Computed values

[rSCAN] CoO3Ti [R-3, rhombohedral]: magnetic moment = 0.60 μB/atom
[DFT-PBE] ordered Sn0.2Ge0.8 [C2/m, monoclinic], neutral Sn-on-Ge antisite defect (site 2 of 4), 30-atom supercell: density of states within about 0.4 eV of the Fermi level = 0.059 states/eV per atom
[DFT-PBEsol] L12 MnNi3, Al dopant on a Ni site, with 4.17% aluminum (remark: doubtful): density of states within about 0.4 eV of the Fermi level = 0.907 states/eV per atom, spin polarisation near the Fermi level = 19.51 %
[DFT (LDA)] akdalaite (Al5HO8), neutral O vacancy (site 3 of 4), 28-atom host supercell, chemical potentials taken from the elemental phases (remark: doubtful: it includes the strain energy of another functional's geometry): formation energy = 7.43 eV